Calculated properties

## Co substituting for Al at the coincidence interface of Al-terminated θ-CuAl2(001) with TiN(001), one solute atom per 0.72 nm², matched at 1:4 surface cells, rotated by 0°, TiN strained by 0.3% and 0.3%
RPBE results
remark: the same calculation in r2SCAN missed its lab check; an idealized interface, with no sites tried inside the TiN
Rice-Wang strengthening energy per solute atom (positive = strengthening, negative = embrittling), solute remaining on the TiN surface: 3.40 eV

## Zn-doped Ir Σ5 (310)[001] symmetric tilt grain boundary (fcc), areal solute density 1/0.94 nm⁻²
DFT (r2SCAN) results
remark: only its sign was checked against measurements
ΔW<sub>sep</sub> per solute atom (Rice-Wang), solute at the most stable site of either fracture surface, negative for embrittlement: -1.13 eV
change in the Griffith work of interfacial separation due to the solute (most stable site on either fracture surface): -0.19 J m⁻²

## Ru at the coincidence interface of Cu(111) with W(110), one solute atom per 1.11 nm², matched at 10:8 surface cells, rotated by 5.3°, W strained by -0.3% and -2.3%
DFT (r2SCAN) results
remark: this method missed its lab check; an idealized interface, with no sites tried inside the W; the conductor would break within itself first
Rice-Wang change in cleavage work per impurity atom (negative when embrittling), impurity left on the W side of the cleaved interface: 0.02 eV
change in work of separation per area for cleavage that leaves the solute on tungsten: 0.00 J m⁻²

## fcc Au Σ11 (113)[1-10] symmetric tilt grain boundary containing B solute, areal solute density 1/0.71 nm⁻²
RPBE results
remark: only its sign in r2SCAN was checked against measurements
Rice-Wang ΔW<sub>sep</sub> per solute, no solute migration to a better surface site after cleavage (< 0 embrittling): -0.46 eV

## Zr incorporated on the Si sublattice where Si-terminated CoSi<sub>2</sub>(111) meets Ta-terminated WC-type TaN(0001) in a coincidence lattice, 1 solute per 0.86 nm², 7:12 surface unit cell match, twist angle 10.9°, TaN strain -2.2% and -2.2%
RPBE results
remark: the same calculation in r2SCAN missed its lab check; an idealized interface, with no sites tried inside the TaN; the conductor would break within itself first
Rice-Wang strengthening energy per solute atom (positive = strengthening, negative = embrittling), solute remaining on the TaN surface: 2.64 eV

## Cu segregant at the N-terminated Ir(111)/WC-type TaN(0001) coincidence interface, 1 solute per 1.02 nm², 16:13 surface unit cell match, twist angle 13.9°, TaN strain 2.7% and 2.7%
DFT (PBEsol) results
remark: the same calculation in r2SCAN missed its lab check; an idealized interface, with no sites tried inside the TaN; the fracture surfaces are metastable
Rice-Wang change in cleavage work per impurity atom (negative when embrittling), impurity left on the Ir side of the cleaved interface: -1.11 eV

## Mn substituting for Al at the coincidence interface of Al-terminated θ-CuAl2(001) with two sheets of graphene, solute density one per 1.08 nm², 3:20 coincidence cell, 15° rotation, graphene strained by 3.5% and -0.4%
rev-vdW-DF2 results
remark: the same calculation in r2SCAN missed its lab check; an idealized interface, with no sites tried inside the graphene
Rice-Wang strengthening energy per solute atom (positive = strengthening, negative = embrittling), solute remaining on the CuAl<sub>2</sub> surface: -0.04 eV

## Sn at the Mo(110)/Ru(0001) coincidence interface, Γ = 1/1.05 atoms/nm², 15:16 interface supercell, twisted by 24.7°, Ru lattice strained 3% and 0.9%
DFT (r2SCAN) results
remark: this method missed its lab check; an idealized interface, with no sites tried inside the Ru
Rice-Wang change in cleavage work per impurity atom (negative when embrittling), impurity left on the Mo side of the cleaved interface: -1.93 eV
change in work of separation per area for cleavage that leaves the solute on molybdenum: -0.29 J m⁻²

## P substituting for Sc at the coincidence interface of Al3Sc(111) with N-terminated TiN(111), one solute atom per 0.87 nm², matched at 1:4 surface cells, rotated by 0°, TiN strained by -3.4% and -3.4%
DFT (r2SCAN) results
remark: this method missed its lab check; an idealized interface, with no sites tried inside the TiN; the conductor would break within itself first
Rice-Wang strengthening energy per solute atom (positive = strengthening, negative = embrittling), solute remaining on the Al<sub>3</sub>Sc surface: -0.38 eV
solute-induced change in the work of separation per unit area, with the solute left on the Al<sub>3</sub>Sc fracture surface: -0.07 J m⁻²

## rhenium at the coincidence-lattice interface of copper (111) with the (0001) face of β-phase Si<sub>3</sub>N<sub>4</sub>, 1 solute per 0.50 nm², 9:1 surface unit cell match, twist angle 0°, Si<sub>3</sub>N<sub>4</sub> strain -0.3% and -0.3%
DFT (r2SCAN) results
remark: this method missed its lab check; an idealized interface, with no sites tried inside the Si3N4; the fracture surfaces are metastable; the conductor would break within itself first; holds only for this coverage, as the guest rebuilds the face; includes a transfer of charge that parted faces wouldn't have
Rice-Wang strengthening energy per solute atom (positive = strengthening, negative = embrittling), solute remaining on the Si<sub>3</sub>N<sub>4</sub> surface: -0.32 eV
solute-induced change in the work of separation per unit area, with the solute left on the Si<sub>3</sub>N<sub>4</sub> fracture surface: -0.10 J m⁻²

## Zr at the fcc Cu Σ27(115)[1-10] symmetric tilt grain boundary, areal solute density 1/1.00 nm⁻²
DFT (r2SCAN) results
remark: only its sign was checked against measurements
ΔW<sub>sep</sub> per solute atom (Rice-Wang), solute at the most stable site of either fracture surface, negative for embrittlement: 0.30 eV
change in the Griffith work of interfacial separation due to the solute (most stable site on either fracture surface): 0.05 J m⁻²

## P substituting for Al at the coincidence interface of Al-terminated θ-CuAl2(001) with Ti(0001), Γ = 1/1.08 atoms/nm², 3:15 interface supercell, twisted by 15°, Ti lattice strained 0.1% and -3.6%
DFT (r2SCAN) results
remark: this method missed its lab check; an idealized interface, with no sites tried inside the Ti; the partner has distorted; may depend strongly on the coverage; the host has moments that may be an artifact; the interface was relaxed in a higher electronic state; the conductor would break within itself first; the fracture surfaces are metastable
Rice-Wang strengthening energy per solute atom (positive = strengthening, negative = embrittling), solute remaining on the CuAl<sub>2</sub> surface: 0.79 eV
solute-induced change in the work of separation per unit area, with the solute left on the CuAl<sub>2</sub> fracture surface: 0.12 J m⁻²

## Si substituting for Ni at the metastable form of the coincidence interface of NiAl(110) with N-terminated wurtzite AlN(000-1), one solute atom per 0.93 nm², matched at 8:11 surface cells, rotated by 12.4°, AlN strained by 3.7% and -2.7%
DFT (r2SCAN) results
remark: this method missed its lab check; an idealized interface, with no sites tried inside the AlN; the clean interface may be only metastable; the conductor would break within itself first; the fracture surfaces are metastable; includes a transfer of charge that parted faces wouldn't have
Rice-Wang strengthening energy per solute atom (positive = strengthening, negative = embrittling), solute remaining on the AlN surface: -3.38 eV
solute-induced change in the work of separation per unit area, with the solute left on the AlN fracture surface: -0.58 J m⁻²

## Mo at the Rh(111)/TiN(001) coincidence interface, 1 solute per 1.00 nm², 16:11 surface unit cell match, twist angle 4.3°, TiN strain 2.4% and -0.8%
DFT (r2SCAN) results
remark: this method missed its lab check; an idealized interface, with no sites tried inside the TiN; the host has moments that may be an artifact
Rice-Wang change in cleavage work per impurity atom (negative when embrittling), impurity left on the Rh side of the cleaved interface: -0.21 eV
change in work of separation per area for cleavage that leaves the solute on rhodium: -0.03 J m⁻²

## NiAl (CsCl prototype), Σ5 (210)[001] symmetric tilt GB, Ti on Al site, areal solute density 1/0.73 nm⁻²
RPBE results
remark: not checked against measurements
Rice-Wang ΔW<sub>sep</sub> per solute, no solute migration to a better surface site after cleavage (< 0 embrittling): 0.60 eV

## As at the Cu(111)/Ru(0001) coincidence interface, Γ = 1/0.72 atoms/nm², 13:12 interface supercell, twisted by 16.1°, Ru lattice strained -2.7% and -2.7%
RPBE results
remark: the same calculation in r2SCAN missed its lab check; an idealized interface, with no sites tried inside the Ru; the conductor would break within itself first
Rice-Wang change in cleavage work per impurity atom (negative when embrittling), impurity left on the Ru side of the cleaved interface: -1.56 eV

## Cr at the coincidence interface of Mo(110) with β-Si3N4(0001), one solute atom per 1.05 nm², matched at 15:2 surface cells, rotated by 19.5°, Si3N4 strained by 3.6% and 1.5%
DFT (PBEsol) results
remark: the same calculation in r2SCAN missed its lab check; an idealized interface, with no sites tried inside the Si3N4; the fracture surfaces are metastable
Rice-Wang change in cleavage work per impurity atom (negative when embrittling), impurity left on the Mo side of the cleaved interface: 0.47 eV

## Cu_Ni substitutional defect at the coincidence-site interface of NiAl(110) and Ta-terminated WC-structured TaN(0001), 1 solute per 1.51 nm², 13:20 surface unit cell match, twist angle 16.1°, TaN strain 1.5% and -0.6%
DFT (r2SCAN) results
remark: this method missed its lab check; an idealized interface, with no sites tried inside the TaN; the host has moments that may be an artifact; the conductor would break within itself first
Rice-Wang strengthening energy per solute atom (positive = strengthening, negative = embrittling), solute remaining on the TaN surface: 0.41 eV
solute-induced change in the work of separation per unit area, with the solute left on the TaN fracture surface: 0.04 J m⁻²

## indium at the coincidence-lattice interface between Mo(110) and the Si-terminated (111) face of cubic 3C-SiC, 1 solute per 0.84 nm², 6:5 surface unit cell match, twist angle 19.5°, SiC strain 2.3% and 0.2%
DFT (PBEsol) results
remark: the same calculation in r2SCAN missed its lab check; an idealized interface, with no sites tried inside the SiC
Rice-Wang change in cleavage work per impurity atom (negative when embrittling), impurity left on the Mo side of the cleaved interface: -2.27 eV

## Ga-doped Σ3 (111)[1-10] symmetric tilt grain boundary in bcc Mo, areal solute density 1/0.69 nm⁻²
DFT (PBEsol) results
remark: only its sign in r2SCAN was checked against measurements
Rice-Wang ΔW<sub>sep</sub> per solute, no solute migration to a better surface site after cleavage (< 0 embrittling): -0.09 eV

## Hf segregant at the O-terminated Cu(111)/SiO<sub>2</sub>(0001) coincidence interface (SiO<sub>2</sub> as α-quartz), 1 solute per 0.66 nm², 4:1 surface unit cell match, twist angle 0°, SiO<sub>2</sub> strain 2.8% and 2.8%
DFT (PBEsol) results
remark: the same calculation in r2SCAN missed its lab check; an idealized interface, with no sites tried inside the SiO2; may depend strongly on the coverage; the conductor would break within itself first; the bare oxygen-rich face may have a lower form
Rice-Wang change in cleavage work per impurity atom (negative when embrittling), impurity left on the Cu side of the cleaved interface: 3.50 eV

## Co_Ti at the coincidence-site interface between C54 TiSi<sub>2</sub>(001) and WC-structure TaN(0001) terminated by Ta, one solute in every 1.38 nm², 7:19 surface cells coincident, 4.2° twist, TaN lattice strained by -1.2% and -1.8%, axes ordered from a (shortest) to c (longest)
DFT (PBEsol) results
remark: the same calculation in r2SCAN missed its lab check; an idealized interface, with no sites tried inside the TaN; may depend strongly on the coverage; the fracture surfaces are metastable; the conductor would break within itself first
Rice-Wang strengthening energy per solute atom (positive = strengthening, negative = embrittling), solute remaining on the TaN surface: 1.28 eV

## Ar atom at the Mo/Ta coincidence interface with Mo(110) ∥ bcc Ta(110), Γ = 1/0.63 atoms/nm², 9:8 interface supercell, twisted by 19.5°, Ta lattice strained 1.1% and 1.1%
DFT (r2SCAN) results
remark: this method missed its lab check; an idealized interface, with no sites tried inside the Ta; an atom of the conductor has entered the other material
Rice-Wang change in cleavage work per impurity atom (negative when embrittling), impurity left on the Ta side of the cleaved interface: -8.28 eV
change in work of separation per area for cleavage that leaves the solute on tantalum: -2.10 J m⁻²

## Mn substituting for Mo at the coincidence interface of tetragonal MoSi<sub>2</sub>(110) with Si-terminated 3C-SiC(111), 1 solute per 0.71 nm², 4:9 surface unit cell match, twist angle 0.1°, SiC strain -2% and -2.3%
RPBE results
remark: the same calculation in r2SCAN missed its lab check; an idealized interface, with no sites tried inside the SiC
Rice-Wang strengthening energy per solute atom (positive = strengthening, negative = embrittling), solute remaining on the MoSi<sub>2</sub> surface: 0.21 eV